DFT results

When BeMgCd2Te3Se [Cm] is calculated with r²SCAN, the hole eff. mass (directional harmonic avg.) is 0.369 m_e, the frequency of the highest optical mode at Γ in the computed cell is 396.9 cm-1 and the ΔE_mix vs. P-42m BeMgCd₂Te₄ and P-42m BeMgCd₂Se₄ is 13.70 meV/atom. When the lead oxide PbO [Imm2] (biaxially strained by -0.8% in the (001) plane) is calculated with MACE-MPA-0 (machine-learned potential), the strain energy Es is 0.576 meV/atom and the average in-plane stress (tensile positive) is -0.518 GPa. We ran vdW-DF-cx on In2Sb2S3Se3 [R3m] (-2% biaxial strain in the (0001) plane) and found that its calculated smallest direct gap is 1.123 eV. When the cadmium scandium selenide CdScSe₂ [R-3m] is calculated with PBEsol, the direction-averaged ρλ is 17.94 10⁻¹⁶ Ω m², the resistivity–mean free path product in the basal plane is 27.80 10⁻¹⁶ Ω m², the ρλ along the c-axis is 10.49 10⁻¹⁶ Ω m², the Poisson's ratio from the Hill-averaged bulk and shear moduli is 0.277, the aggregate compressional wave velocity VP is 4.020 km/s and the shear sound speed (polycrystalline) is 2.234 km/s.